| formula | case | theory | remark | harmonic frequency ω [1/cm] |
|---|---|---|---|---|
| α-cristobalite SiO₂(101) slab bearing 4.9 single silanols (≡Si-OH) per square nanometer of surface | band of the bend of OH bonded to Si (mixed with the Si-O stretch of OH bonded to Si; motion of the slab's own bonds; one mode per cell) at the reacting site before the step O-H* + Ru(EtCp)(dmpd) → O-Ru(dmpd)* + EtCpH (dmpd = 2,4-dimethylpentadienyl), 1.6 nm² per periodic cell | rev-vdW-DF2 | such values missed their lab check in r2SCAN+rVV10 | 976 |
| amorphous InGaZnO₄ with 6.9 OH/nm² | band of the antisymmetric Ga-O stretch of OH bonded to Ga and W (mixed with the skeletal bend at W bonded to four F and three O; symmetric W-O stretch of OH bonded to Ga and W; one mode per cell) at the reacting site after the step O-WF5* + H2O → O-WF4(OH)* + HF (earlier: WF6 binds at O-H and loses F as HF), 1.2 nm² per periodic cell | GGA-PBEsol | such values missed their lab check in r2SCAN+rVV10; one small patch, and a learned potential made the glass; the product may have lower forms | 474 |